DFT results

Calculations on the 4H polytype of SiC (P6₃mc) with manganese substituted for 6.25% of its carbon atoms (3.0×10²¹ dopants per cm³) (neutral charge state, periodic dopant images, hexagonal site coordinated by 4 Si, cell held at the pristine r2SCAN lattice, point symmetry m (Cs), SOC neglected) with LAK on r²SCAN geometries (remark: not checked against measurements; another form is close in energy, and other methods may prefer it) yield an average energy of the spin-majority Mn d-derived level within the conduction band, referenced to the valence-band maximum of 3.91 eV, a lower band edge of the majority-channel Mn d resonance in the conduction band with respect to the VBM of 2.72 eV, a top of the spin-majority Mn d-derived band in the CB, measured from the VBM of 5.74 eV, a filling of the majority-spin Mn d level in the conduction band of 0.0 % and a localization on Mn of the majority-spin Mn d level in the CB of 40 %.
With r²SCAN ΔSCF, we obtain for an O atom (neighbours Zn at 1.91 Å (which has 4 O), In at 2.08 Å (5 O), In at 2.15 Å (5 O); 2.53 Å from the defect) at interstitial H (charge -1; as H on metal; nearest metals In at 1.9 Å, In at 2.2 Å, Ga at 2.8 Å, Zn at 2.9 Å and In at 2.9 Å) in amorphous phase of In-Ga-Zn-O with 3:1:1 cation stoichiometry (remark: not checked against measurements; a learned potential made the glass; usually not the lowest form at this charge; without the cell's charged background, about 0.2 eV higher per unit of positive charge) an EB(O 1s) − ⟨EB(O 1s, defect-free film)⟩ of -0.65 eV.
Calculations on a Ga atom (bonded to 4 O; 3.34 Å from the defect) at an O vacancy holding one H (charge -1; as H on metal; the missing O was bonded to 2 Ga and 2 Zn; nearest metals Ga at 1.8 Å, Zn at 2.1 Å, Zn at 2.1 Å, Ga at 2.4 Å and Ga at 3.3 Å) in amorphous Ga-Zn oxide (Ga:Zn = 2:1) with HSE06 on r²SCAN geometries (remark: such values missed their lab check; a learned potential made the glass; metals trap two of the electrons; includes a lasting rearrangement of the glass) yield a ⁷¹Ga quadrupolar coupling constant C_Q of 22.9 MHz.
Calculations on the reaction NH3 → NH2* + H* (dissociative adsorption) on TiO2(101) (anatase), bare (lateral cell size 1.16 nm²) with transition-state theory on HSE06-D3(BJ)//r²SCAN+rVV10 (remark: r2SCAN+rVV10 missed its lab check on barriers) yield a log10 of the gas-surface reaction rate per available site (s⁻¹) at a reactant partial pressure of 1 Torr and 400 °C of 1.7, a log_10 k(100 °C) for barrier crossing by the adsorbed reactant (k in s⁻¹) of -4.7, a log_10 k(200 °C) for barrier crossing by the adsorbed reactant (k in s⁻¹) of -1.2, a log_10 k(300 °C) for barrier crossing by the adsorbed reactant (k in s⁻¹) of 1.1 and a log_10 k(400 °C) for barrier crossing by the adsorbed reactant (k in s⁻¹) of 2.7.